Calculated properties

* rhombohedral In$_3$MnP$_3$Se (space group R3m): r2SCAN net magnetic moment 0.00 μB/atom
* rhombohedral YCdC$_2$O$_6$ (space group R$\bar{3}$): r2SCAN volume 13.6 Å³/atom
* ilmenite-type calcium metaplumbate (space group R$\bar{3}$): PBE volume 15.0 Å³/atom
* hexagonal Mo$_3$Tl$_4$Se$_3$ (space group P6$_3$/m): r2SCAN formation energy -0.32 eV/atom
* rhombohedral V$_2$Hf$_2$ScF$_{15}$ (space group R3c): r2SCAN+U volume 15.9 Å³/atom
* orthorhombic TiBeRb$_2$O$_4$ (space group C222$_1$): HSE06 calculated band gap 5.68 eV
* monoclinic MoGa$_3$O$_6$ (space group Cm): r2SCAN+U formation energy -2.11 eV/atom
* pseudo-hollandite Cr$_5$TlSe$_8$: r2SCAN net moment per magnetic atom with spins free to turn 3.00 μB
* NaMn4O8 (space group C2/m): r2SCAN density 3.81 g/cm³, cohesive energy 4.85 eV/atom, states at Fermi level 0.12 per eV per atom
* Cs2PoF6 (space group P-3m1): HSE06 volume 21.7 Å³/atom
* KVO2 (space group I-42d): r2SCAN+rVV10 density 3.34 g/cm³, energy above competing phases 100 meV/atom, cohesive energy 5.15 eV/atom, states at Fermi level 0.02 per eV per atom
* tetragonal NiVKAs$_2$ (space group I$\bar{4}$m2): PBE net magnetic moment 0.00 μB/atom
* Ca4Ta2O9 (space group P3): r2SCAN density 5.57 g/cm³, energy above competing phases 54 meV/atom, cohesive energy 6.61 eV/atom
* triclinic ZnLiHB$_2$O$_5$ (space group P1): r2SCAN electronic permittivity by r2SCAN 2.58
* tetragonal Be$_6$Si$_3$N$_8$ (space group P$\bar{4}$m2): PBE net magnetic moment 0.00 μB/atom
* monoclinic TiLa$_2$O$_5$ (space group P2$_1$/m): r2SCAN net magnetic moment 0.00 μB/atom